r2SCAN+rVV10 predicts that CsRbSeS in P3m1 has an electron mass m* in the basal (ab) plane of 1.2 m_0 and a c-axis electron effective mass of 0.19 m_0.

r²SCAN gives NaCu2PSe4 in No. 121 an electron mass m* in the basal (ab) plane of 0.24 m_0 and a c-axis electron effective mass of 0.20 m_0.

r2SCAN+rVV10 predicts that C14H14B2N2O12Pt in No. 2 has a me* along a of 3.2 m_0 and an effective mass of electrons at an angle of 18° to [111] of 18 m_0.

r2SCAN+rVV10 predicts that AcPdI in R-3m has an electron mass m* in the basal (ab) plane of 1.3 m_0 and a c-axis electron effective mass of 0.71 m_0.

r2SCAN+rVV10 predicts that C10H13BrO2 in No. 4 has an effective mass of electrons along the crystallographic b axis of 16 m_0 and an effective electron mass at 12° to the ab-plane normal of 22 m_0.

r2SCAN+rVV10 predicts that NaAgPuSe3 in No. 63 has a me* along a of 3.6 m_0 and a c-axis electron effective mass of 10 m_0.

r²SCAN predicts that Ac2PuO6 in No. 58 has an effective mass of electrons along the crystallographic b axis of 4.3 m_0, a c-axis electron effective mass of 8.0 m_0 and a me* along a of 12 m_0.

r2SCAN+U+rVV10 gives KCuMoCl6 in No. 15 an effective mass of electrons along the crystallographic b axis of 15 m_0 and a [101]-direction electron mass of 38 m_0.

r2SCAN+rVV10 gives TlBaPS4 in No. 11 an effective mass of electrons at an angle of 9° to [10−1] of 0.51 m_0, an effective mass of electrons along the crystallographic b axis of 0.63 m_0 and an effective mass of electrons at an angle of 21° to the normal of the (100) plane of 0.83 m_0.

r2SCAN+rVV10 gives tin(II) carbonate in No. 62 an effective mass of electrons along the crystallographic b axis of 0.90 m_0, a me* along a of 2.3 m_0 and a c-axis electron effective mass of 2.6 m_0.

r²SCAN gives barium zinc germanate in No. 173 an electron mass m* in the basal (ab) plane of 0.39 m_0 and a c-axis electron effective mass of 0.43 m_0.

r2SCAN+U predicts that Pb2VO(SeO3)3 in No. 14 has a conduction-band effective mass at 17° from the a axis of 7.2 m_0, an effective electron mass at 17° to the ab-plane normal of 10 m_0 and an effective mass of electrons along the crystallographic b axis of 42 m_0.

r2SCAN+U+rVV10 predicts that Cs2VBr5Cl in Fmm2 has a me* along a of 1.8 m_0, a c-axis electron effective mass of 1.9 m_0 and an effective mass of electrons along the crystallographic b axis of 5.2 m_0.

r2SCAN+rVV10 gives ZnGa2Te2Se2 in No. 5 a conduction-band effective mass at 2° from the a axis of 0.18 m_0, an effective mass of electrons along the crystallographic b axis of 0.23 m_0 and an effective electron mass at 2° to the ab-plane normal of 0.31 m_0.

r²SCAN gives ThMnPN in No. 129 an electron mass m* in the basal (ab) plane of 2.4 m_0 and a c-axis electron effective mass of 3.1 m_0.

r2SCAN+rVV10 gives C6H11AlCl2O in P-1 an effective mass of electrons at an angle of 17° to the normal of the (100) plane of 0.89 m_0, an effective mass of electrons at an angle of 24° to [1−10] of 2.3 m_0 and an effective mass of electrons at an angle of 12° to [11−1] of 6.0 m_0.

r²SCAN predicts that Cs3K3HgF8 in R-3m has an electron mass m* in the basal (ab) plane of 0.93 m_0 and a c-axis electron effective mass of 0.88 m_0.

r2SCAN+U predicts that TlNiCl3 in No. 194 has an electron mass m* in the basal (ab) plane of 3.8 m_0 and a c-axis electron effective mass of 2.5 m_0.

r2SCAN+rVV10 predicts that C12H22Br2MgN10O6 in No. 2 has an effective mass of electrons along the crystallographic b axis of 4.4 m_0 and an effective electron mass at 11° to the ab-plane normal of 44 m_0.

r2SCAN+rVV10 predicts that SrLaAgSe3 in No. 63 has a me* along a of 0.55 m_0, an effective mass of electrons along the crystallographic b axis of 1.4 m_0 and a c-axis electron effective mass of 1.4 m_0.

r²SCAN gives SrPbCdO4 in No. 10 an effective mass of electrons at an angle of 20° to the normal of the (100) plane of 0.31 m_0 and an electron effective mass perpendicular to that direction of 0.28 m_0.

r²SCAN predicts that Na2CrZr2Se6 in No. 12 has an effective mass of electrons along the crystallographic b axis of 0.66 m_0, a me* (⊥ bc) of 1.1 m_0 and a c-axis electron effective mass of 3.5 m_0.

r2SCAN+rVV10 gives RbAgZrSe2S in No. 11 an effective mass of electrons along the crystallographic b axis of 0.36 m_0, a me* (⊥ bc) of 1.3 m_0 and a c-axis electron effective mass of 3.2 m_0.

r2SCAN+rVV10 predicts that C20H36Sn2 in No. 2 has an effective mass of electrons at an angle of 9° to [1−11] of 0.56 m_0, an effective mass of electrons at an angle of 26° to [1−1−1] of 0.96 m_0 and an effective mass of electrons at an angle of 6° to [110] of 1.2 m_0.

r2SCAN+U+rVV10 gives AgFe2Cl6 in No. 5 an effective mass of electrons at an angle of 23° to [101] of 19 m_0 and an effective mass of electrons along the crystallographic b axis of 49 m_0.

r²SCAN gives Ag2Cu2TeO6 in C2/m an effective mass of electrons along the crystallographic b axis of 5.1 m_0, an effective electron mass at 10° to the ab-plane normal of 10 m_0 and a conduction-band effective mass at 10° from the a axis of 16 m_0.

r2SCAN+U predicts that Mg(VO)2(PO4)2 in No. 12 has an effective mass of electrons along the crystallographic b axis of 4.4 m_0 and a me* along a of 11 m_0.

r2SCAN+rVV10 gives SbSeS5 in P1 a conduction-band effective mass at 4° from the a axis of 0.57 m_0, an effective mass of electrons at an angle of 15° to the crystallographic c axis of 0.70 m_0 and a conduction-band effective mass 8° off the ac-plane normal of 12 m_0.

r2SCAN+rVV10 predicts that CsLiLa2Se4 in No. 63 has a me* along a of 0.39 m_0, an effective mass of electrons along the crystallographic b axis of 0.91 m_0 and a c-axis electron effective mass of 1.9 m_0.

r²SCAN predicts that Bi3O5 in No. 2 has an effective mass of electrons at an angle of 6° to the crystallographic c axis of 0.62 m_0, a conduction-band effective mass 12° off the ac-plane normal of 2.0 m_0 and a conduction-band effective mass at 11° from the a axis of 8.3 m_0.

r²SCAN predicts that TlY(BO3)2 in No. 148 has an electron mass m* in the basal (ab) plane of 0.69 m_0 and a c-axis electron effective mass of 1.8 m_0.

r2SCAN+rVV10 predicts that C11H16O5 in No. 2 has an effective mass of electrons at an angle of 2° to [111] of 5.2 m_0 and an effective mass of electrons at an angle of 18° to [1−1−1] of 33 m_0.